First-principles data

- monoclinic NaSbS2 (C2/c): SCAN formation energy from the elements -0.78 eV per atom